Calculated properties

Within r²SCAN, Mg5In2Si2 in Cmce is found to have a resistivity–mean free path product along the worst axis of 40.0 ×10⁻¹⁶ Ω m².

intermetallic TiTaCuAu in P4mm was studied in r²SCAN, where its resistivity–mean free path product along the worst axis equals 79.3 ×10⁻¹⁶ Ω m².

Within r²SCAN, intermetallic Sc3Co8Sn in P3m1 is found to have a resistivity–mean free path product along the worst axis of 21.4 ×10⁻¹⁶ Ω m² and a spin polarisation of the current of -8 %.

Ti5Ta2Co2Zn in P4/mbm was studied in r²SCAN, where its resistivity–mean free path product along the worst axis equals 50.7 ×10⁻¹⁶ Ω m².

Within r²SCAN, the lanthanum nickel silver germanide La2Ni3AgGe4 in P-4m2 is found to have a resistivity–mean free path product along the worst axis of 21.5 ×10⁻¹⁶ Ω m².

Within r²SCAN, intermetallic Ni5Zn2 in Cccm is found to have a resistivity–mean free path product along the worst axis of 15.0 ×10⁻¹⁶ Ω m² and a spin polarisation of the current of 48 %.

Zr5O2 in C2/c was studied in r²SCAN, where its resistivity–mean free path product along the worst axis equals 47.1 ×10⁻¹⁶ Ω m².

Within r²SCAN, SiB6 in R-3m is found to have a resistivity–mean free path product along the worst axis of 86.7 ×10⁻¹⁶ Ω m² and a spin polarisation of the current of -24 %.